Calculated properties

1. BaCu₄S₄ in I4/m: r²SCAN resistivity times mean free path along worst axis 43.0 ×10⁻¹⁶ Ω m²
2. Nd₃Pd₅Sn₅ in C2/m: r²SCAN resistivity times mean free path along worst axis 62.2 ×10⁻¹⁶ Ω m²
3. Pd8AlSi2 in C2/m: r²SCAN resistivity times mean free path along worst axis 15.2 ×10⁻¹⁶ Ω m²
4. TaMo₃ in Immm: r²SCAN resistivity times mean free path along worst axis 10.5 ×10⁻¹⁶ Ω m²
5. Hf3Ni2Pd2As4 in Pm: r²SCAN resistivity times mean free path along worst axis 287 ×10⁻¹⁶ Ω m²
6. Ti₅Cr in Cmmm: r²SCAN resistivity times mean free path along worst axis 18.5 ×10⁻¹⁶ Ω m²
7. Ga in P1̄: r²SCAN resistivity times mean free path along worst axis 7.76 ×10⁻¹⁶ Ω m²
8. VFe3Co2 in C2/m: r²SCAN resistivity times mean free path along worst axis 21.2 ×10⁻¹⁶ Ω m², spin polarisation of current 9 %
9. La₂Pd₂GeAs in P6̄m2: r²SCAN resistivity times mean free path along worst axis 60.5 ×10⁻¹⁶ Ω m²
10. SrIrGa in C2/m: r²SCAN resistivity times mean free path along worst axis 34.2 ×10⁻¹⁶ Ω m²
11. Ni2Zn3 in R-3m: r²SCAN resistivity times mean free path along worst axis 16.2 ×10⁻¹⁶ Ω m²
12. SrAg9Zn2 in I41/amd: r²SCAN resistivity times mean free path along worst axis 22.1 ×10⁻¹⁶ Ω m²
13. Ca₂MgPt₂Sn₃ in Cm: r²SCAN resistivity times mean free path along worst axis 30.7 ×10⁻¹⁶ Ω m²
14. CaSc₃Ag₄ in P4/mmm: r²SCAN resistivity times mean free path along worst axis 11.3 ×10⁻¹⁶ Ω m²
15. Zr4CSb2N in P-3m1: r²SCAN resistivity times mean free path along worst axis 27.7 ×10⁻¹⁶ Ω m²
16. Fe₄Rh₂Pd₃ in P3̄m1: r²SCAN resistivity times mean free path along worst axis 13.4 ×10⁻¹⁶ Ω m², spin polarisation of current 80 %
17. SrRhPdAs₂ in I4̄m2: r²SCAN resistivity times mean free path along worst axis 16.2 ×10⁻¹⁶ Ω m²
18. Sr₂In₃ in Cmce: r²SCAN resistivity times mean free path along worst axis 48.5 ×10⁻¹⁶ Ω m²
19. Ca₄Pd in Ibam: r²SCAN resistivity times mean free path along worst axis 29.5 ×10⁻¹⁶ Ω m²
20. Au₂SiSb in R3̄m: r²SCAN resistivity times mean free path along worst axis 10.2 ×10⁻¹⁶ Ω m²
21. TiNi7Sb2As2 in I4/mmm: r²SCAN resistivity times mean free path along worst axis 99.3 ×10⁻¹⁶ Ω m²
22. Ba₂LaS₃ in P3̄m1: r2SCAN+rVV10 resistivity times mean free path along worst axis 111 ×10⁻¹⁶ Ω m²
23. Mg₂InGa₂ in P4/mbm: r²SCAN resistivity times mean free path along worst axis 11.0 ×10⁻¹⁶ Ω m²
24. Y₂RuGa₄Ge₂ in I4/mmm: r²SCAN resistivity times mean free path along worst axis 27.1 ×10⁻¹⁶ Ω m²
25. Sr₃PdAg₃ in C2/m: r²SCAN resistivity times mean free path along worst axis 32.1 ×10⁻¹⁶ Ω m²
26. ordered NbTe₀.₅Se₁.₅ in P3m1: r2SCAN+rVV10 resistivity times mean free path along worst axis 116 ×10⁻¹⁶ Ω m², spin polarisation of current 17 %
27. Ba₆RhPt₂ in Pnnm: r²SCAN resistivity times mean free path along worst axis 113 ×10⁻¹⁶ Ω m²
28. CuCrTaS₄ in Imma: r²SCAN resistivity times mean free path along worst axis 48.2 ×10⁻¹⁶ Ω m²
29. Co14NiPd in Amm2: r²SCAN resistivity times mean free path along worst axis 9.58 ×10⁻¹⁶ Ω m², spin polarisation of current 71 %
30. Sc₃Au₂Al in P4/mmm: r²SCAN resistivity times mean free path along worst axis 23.2 ×10⁻¹⁶ Ω m²
31. RbCoNp2S4 in Cmcm: r²SCAN resistivity times mean free path along worst axis 832 ×10⁻¹⁶ Ω m², spin polarisation of current 100 %
32. La₃CoGa₃Si₂ in P6̄2m: r²SCAN resistivity times mean free path along worst axis 49.7 ×10⁻¹⁶ Ω m²